First-principles data

- rutile TiO2 (P42/mnm), Ni on Ti's site, charge +1, spin 1/2, about C1 symmetry, nucleus: Ni with 6 O at 1.85 to 1.89 Å, part of the defect, 1.85 Å from the atom with the most spin: HSE06 (remark: transition-metal guests' couplings missed their lab check; this charge is never the stable one; the ground state is unsure) isotropic component of the nickel-61 hyperfine tensor 18.2 MHz, dipolar hyperfine parameter T for ⁶¹Ni (A∥ = A_iso + 2T) -1.74 MHz